Simulation summary

Compound & Symmetry & Case & Method & E_vac − E_VBM [eV] \\
\hline
(010)-oriented Li2PdO2 surface & Immm & 7.6-Å-thick slab & DFT-PBE & 4.08 \\
yttrium hexaboride (YB6) & Pm-3m & (111) surface plane, 4.7-Å-thick slab & DFT (r2SCAN) & 4.55 \\